| formula | symmetry | case | functional | result |
|---|---|---|---|---|
| orthorhombic Sn5Sc | Cmcm | wavelength: 633, thickness: 10 | GGA-PBEsol | lowest plasma energy Ep over electric-field directions 4.25 eV; middle principal plasma frequency normalised by the highest 0.95; reflectance at 633 nm 78 %; localized surface plasmon resonance quality factor −ε1/ε2 at 633 nm 1.06; L* 90; a* (CIE 1976 L*a*b*) 1 |
| hexagonal NbSnS2 | P6_3/mmc | - | r²SCAN+rVV10 | lowest plasma energy Ep over electric-field directions 2.09 eV; planar-surface αs 50 %; localized surface plasmon resonance quality factor −ε1/ε2 at 633 nm 0.00; reflectance at 633 nm 45 % |
| tetragonal Ba4Sb5Br2 | I4/mmm | - | r²SCAN | lowest plasma energy Ep over electric-field directions 0.25 eV; planar-surface αs 43 %; localized surface plasmon resonance quality factor −ε1/ε2 at 633 nm 0.70; reflectance at 633 nm 63 %; T_vis (daylight, 10 nm thick film) 78 % |
| orthorhombic CdCs6C48 | Cmmm | wavelength: 633, thickness: 10 | GGA-PBEsol | lowest plasma energy Ep over electric-field directions 1.31 eV; middle principal plasma frequency normalised by the highest 0.95; spectral width of the transparent region above the lowest plasmon frequency 0.51 eV; reflectance at 633 nm 46 %; localized surface plasmon resonance quality factor −ε1/ε2 at 633 nm 0.00; L* 45 |
| monoclinic YSeS | P2_1/c | - | r²SCAN+rVV10 | lowest plasma energy Ep over electric-field directions 0.86 eV; planar-surface αs 59 %; localized surface plasmon resonance quality factor −ε1/ε2 at 633 nm 0.14; reflectance at 633 nm 52 %; T_vis (daylight, 10 nm thick film) 46 %; polarised reflectance contrast ΔR at 633 nm 39 points |
| cubic Au4Mg3Y | Im-3m | wavelength: 633, thickness: 10 | GGA-PBE | lowest plasma energy Ep over electric-field directions 6.48 eV; reflectance at 633 nm 85 %; localized surface plasmon resonance quality factor −ε1/ε2 at 633 nm 2.72; L* 88; a* (CIE 1976 L*a*b*) 6; CIELAB b* 11 |
| orthorhombic Ti2O3F | Pnnm | - | r²SCAN+rVV10 | lowest plasma energy Ep over electric-field directions 1.16 eV; planar-surface αs 63 %; localized surface plasmon resonance quality factor −ε1/ε2 at 633 nm 1.01; reflectance at 633 nm 43 %; polarised reflectance contrast ΔR at 633 nm 66 points |
| Pd4CdAl3 | Im-3m | wavelength: 633, thickness: 10 | GGA-PBEsol | lowest plasma energy Ep over electric-field directions 7.41 eV; reflectance at 633 nm 73 %; localized surface plasmon resonance quality factor −ε1/ε2 at 633 nm 1.99; L* 73; a* (CIE 1976 L*a*b*) 21; CIELAB b* 24 |
| cubic WAgO3 | Pm-3m | - | r²SCAN | lowest plasma energy Ep over electric-field directions 5.10 eV; planar-surface αs 38 %; localized surface plasmon resonance quality factor −ε1/ε2 at 633 nm 2.39; reflectance at 633 nm 70 %; T_vis (daylight, 10 nm thick film) 92 %; polarised reflectance contrast ΔR at 633 nm 0 points |
| trigonal Hg2AgSbF6 | P-31m | - | r²SCAN+rVV10 | lowest plasma energy Ep over electric-field directions 0.10 eV; planar-surface αs 50 %; localized surface plasmon resonance quality factor −ε1/ε2 at 633 nm 1.20; reflectance at 633 nm 50 % |
| orthorhombic PtSr2 | Pnma | wavelength: 633, thickness: 10 | r²SCAN | lowest plasma energy Ep over electric-field directions 1.96 eV; spectral width of the transparent region above the lowest plasmon frequency 0.00 eV; reflectance at 633 nm 53 %; localized surface plasmon resonance quality factor −ε1/ε2 at 633 nm 0.41; L* 77; a* (CIE 1976 L*a*b*) -6 |
| B2 GaRu | - | - | r²SCAN | lowest plasma energy Ep over electric-field directions 7.60 eV; planar-surface αs 35 %; localized surface plasmon resonance quality factor −ε1/ε2 at 633 nm 0.00; reflectance at 633 nm 27 %; T_vis (daylight, 10 nm thick film) 49 %; polarised reflectance contrast ΔR at 633 nm 0 points |
| C54-TiSi2 | - | wavelength: 633, thickness: 10 | GGA-PBEsol | lowest plasma energy Ep over electric-field directions 4.91 eV; middle principal plasma frequency normalised by the highest 0.99; reflectance at 633 nm 50 %; localized surface plasmon resonance quality factor −ε1/ε2 at 633 nm 0.00; L* 76; a* (CIE 1976 L*a*b*) 0.00 |
| LiBa2AgPo4 | P-4m2 | - | r²SCAN | lowest plasma energy Ep over electric-field directions 0.22 eV; planar-surface αs 56 %; localized surface plasmon resonance quality factor −ε1/ε2 at 633 nm 0.00; reflectance at 633 nm 15 %; T_vis (daylight, 10 nm thick film) 73 % |
| monoclinic NbS3 | P2_1/m | wavelength: 633, thickness: 10 | r²SCAN | lowest plasma energy Ep over electric-field directions 1.37 eV; reflectance at 633 nm 24 %; localized surface plasmon resonance quality factor −ε1/ε2 at 633 nm 0.00; L* 54; a* (CIE 1976 L*a*b*) 5; CIELAB b* -8 |
| monoclinic Al11W2Ta2 | C2/m | wavelength: 633, thickness: 10 | r²SCAN | lowest plasma energy Ep over electric-field directions 1.46 eV; reflectance at 633 nm 53 %; localized surface plasmon resonance quality factor −ε1/ε2 at 633 nm 0.00; L* 77; a* (CIE 1976 L*a*b*) 1; CIELAB b* 1 |
| cubic SnCuLi | F-43m | wavelength: 633, thickness: 10 | GGA-PBEsol | lowest plasma energy Ep over electric-field directions 7.63 eV; middle principal plasma frequency normalised by the highest 1; reflectance at 633 nm 91 %; localized surface plasmon resonance quality factor −ε1/ε2 at 633 nm 4.86; L* 95; a* (CIE 1976 L*a*b*) -6 |
| hexagonal TaCaN2 | P6_3/mmc | - | r²SCAN+rVV10 | lowest plasma energy Ep over electric-field directions 2.71 eV; planar-surface αs 71 %; localized surface plasmon resonance quality factor −ε1/ε2 at 1550 nm 2.36; reflectance at 1550 nm 74 %; T_vis (daylight, 10 nm thick film) 68 %; polarised reflectance contrast ΔR at 1550 nm 17 points |
| orthorhombic GaHgTl2Te5 | Imm2 | - | r²SCAN+rVV10 | lowest plasma energy Ep over electric-field directions 0.07 eV; planar-surface αs 56 %; localized surface plasmon resonance quality factor −ε1/ε2 at 633 nm 0.00; reflectance at 633 nm 33 % |
| rhombohedral Ti3Li2S6 | R-3 | - | r²SCAN+rVV10 | lowest plasma energy Ep over electric-field directions 1.24 eV; planar-surface αs 66 %; localized surface plasmon resonance quality factor −ε1/ε2 at 633 nm 0.00; reflectance at 633 nm 36 % |
| hexagonal Pd2RhMg3Lu3 | P-62m | wavelength: 633, thickness: 10 | GGA-PBE | lowest plasma energy Ep over electric-field directions 3.01 eV |
| tetragonal AuNbTi2 | P4_2/mmc | wavelength: 633, thickness: 10 | r²SCAN | lowest plasma energy Ep over electric-field directions 2.83 eV; reflectance at 633 nm 69 %; localized surface plasmon resonance quality factor −ε1/ε2 at 633 nm 0.55; L* 84; a* (CIE 1976 L*a*b*) 1; CIELAB b* 6 |
| hexagonal ZnCaC3 | P6/mmm | wavelength: 532, thickness: 10 | GGA-PBEsol | lowest plasma energy Ep over electric-field directions 1.41 eV; reflectance at 532 nm 60 %; localized surface plasmon resonance quality factor −ε1/ε2 at 532 nm 0.51; L* 81; a* (CIE 1976 L*a*b*) -2; CIELAB b* 1 |
| tetragonal In2CaTe | I4/mmm | wavelength: 633, thickness: 10 | GGA-PBEsol | lowest plasma energy Ep over electric-field directions 4.90 eV; reflectance at 633 nm 60 %; localized surface plasmon resonance quality factor −ε1/ε2 at 633 nm 0.23; L* 77; a* (CIE 1976 L*a*b*) 5; CIELAB b* 14 |
| Li6NiZn2Si3 | Cc | - | r²SCAN | lowest plasma energy Ep over electric-field directions 4.56 eV; planar-surface αs 45 %; localized surface plasmon resonance quality factor −ε1/ε2 at 555 nm 0.00; reflectance at 555 nm 28 %; T_vis (daylight, 10 nm thick film) 58 %; polarised reflectance contrast ΔR at 555 nm 1 points |
| KCu4S3 | P4/mmm | - | r²SCAN | lowest plasma energy Ep over electric-field directions 1.23 eV; planar-surface αs 75 %; middle principal plasma frequency normalised by the highest 1 |
| trigonal MoNb8C8 | P-31m | wavelength: 633, thickness: 10 | GGA-PBEsol | lowest plasma energy Ep over electric-field directions 3.61 eV; middle principal plasma frequency normalised by the highest 0.87; reflectance at 633 nm 59 %; localized surface plasmon resonance quality factor −ε1/ε2 at 633 nm 0.23; L* 79; a* (CIE 1976 L*a*b*) 1 |
| NaInO | Cmcm | - | r²SCAN | lowest plasma energy Ep over electric-field directions 1.26 eV; planar-surface αs 65 %; T_vis (daylight, 200 nm thick film) 10 %; middle principal plasma frequency normalised by the highest 0.35 |
| SrGaN | P4/nmm | - | r²SCAN | lowest plasma energy Ep over electric-field directions 1.98 eV; planar-surface αs 59 %; localized surface plasmon resonance quality factor −ε1/ε2 at 633 nm 0.00; reflectance at 633 nm 40 %; T_vis (daylight, 10 nm thick film) 63 %; polarised reflectance contrast ΔR at 633 nm 10 points |
| YInTe | P4/nmm | - | r²SCAN+rVV10 | lowest plasma energy Ep over electric-field directions 4.08 eV; planar-surface αs 46 %; localized surface plasmon resonance quality factor −ε1/ε2 at 800 nm 0.50 |
| orthorhombic GaNiBaNa | Cmcm | wavelength: 633, thickness: 10 | r²SCAN | lowest plasma energy Ep over electric-field directions 1.51 eV; middle principal plasma frequency normalised by the highest 0.98; reflectance at 633 nm 53 %; localized surface plasmon resonance quality factor −ε1/ε2 at 633 nm 0.55; L* 75; a* (CIE 1976 L*a*b*) 0.00 |
| cubic InSr | Pm-3m | wavelength: 532, thickness: 10 | GGA-PBEsol | lowest plasma energy Ep over electric-field directions 5.41 eV; reflectance at 532 nm 68 %; localized surface plasmon resonance quality factor −ε1/ε2 at 532 nm 0.88; L* 85; a* (CIE 1976 L*a*b*) -3; CIELAB b* 0.00 |